Simulation summary

According to DD-PBE0 on HSE06 geometries, the Al–vacancy complex (Al_Ti–V_O) in rutile titanium dioxide (P4_2/mnm, tetragonal) (charge 0, spin 1/2, about C1 symmetry, nucleus: Ti with 6 O at 1.86 to 2.04 Å, 2.8 Å from the atom with the most spin) (remark: hardly checked against measurements for such a metal; the orbital term is left out, and may be large) has a dipolar hyperfine constant T for ⁴⁷Ti (A∥ = a_iso + 2T) of 3.10 MHz. At the hybrid DFT (HSE06) level, Ti in an interstitial position (Ti_i) in monoclinic hafnia (charge +3, spin 1/2, about C1 symmetry, nucleus: Ti with 6 O at 1.89 to 2.67 Å and 2 Hf at 2.57 to 2.69 Å, part of the defect and with the most spin) (remark: transition-metal guests' couplings missed their lab check; the orbital term is left out, and may be large) shows a dipolar hyperfine constant T for ⁴⁷Ti (A∥ = a_iso + 2T) of 11.3 MHz. According to r2SCAN on HSE06 geometries, Ti on Si's site next to a vacancy of C in 4H-SiC (P63mc) (4H polytype, charge -1, spin 1/2, on the hexagonal site of C and the quasi-cubic site of Si, about Cs symmetry, nucleus: Ti with 3 C at 2.07 to 2.19 Å and 1 Si at 2.63 Å, part of the defect and with the most spin) (remark: transition-metal guests' couplings missed their lab check; the orbital term is left out, and may be large; in a test radical the isotropic part was over 25% off the all-electron value) has a dipolar hyperfine constant T for ⁴⁷Ti (A∥ = a_iso + 2T) of -8.20 MHz. According to DD-PBE0 on HSE06 geometries, the Ti–H complex (Ti_Si–H_i) in β-silicon nitride (charge 0, spin 1/2, about Cs symmetry, nucleus: Ti with 5 N at 1.91 to 2.54 Å and 1 H at 2.32 Å, part of the defect and with the most spin) (remark: transition-metal guests' couplings missed their lab check; the orbital term is left out, and may be large) has a dipolar hyperfine constant T for ⁴⁷Ti (A∥ = a_iso + 2T) of 13.5 MHz.